- Hf2O8SiZr in I-4m2, No. 119, -0.75% biaxial strain in the (001) plane: DFT-HSE06 theoretical lowest direct band-gap energy E_dir 5.929 eV
- BaSrHf2O6 in P4/mmm, +2% uniaxial strain along [110], other dimensions held: DFT-PBE electron effective mass m* 0.49 m_0
- Co5Fe3 in Pmm2, No. 25, +0.75% uniaxial strain along [001]: DFT-PBE V/N 11 Å^3/atom
- rocksalt cesium fluoride, at 4 GPa: GW (G₀W₀@PBE) theoretical lowest direct band-gap energy E_dir 8.298 eV
- wurtzite AlN in P63mc: B3LYP theoretical lowest direct band-gap energy E_dir 6.145 eV; vs experiment: band gap 6.2 eV (wurtzite, 300 K, direct)
- Co5Fe2Ni in P4/mmm, No. 123, -1% uniaxial strain along [001]: EAM (force field) V/N 11 Å^3/atom
- magnesium tin nitride in P3m1, No. 156: DFT-PBEsol enthalpy of formation -0.3 eV per atom
- Bi4GeTe7 in P-3m1, No. 164, +3.6% uniaxial strain along [11-20]: rev-vdW-DF2 ⟨ε⊥⟩ -1.161 %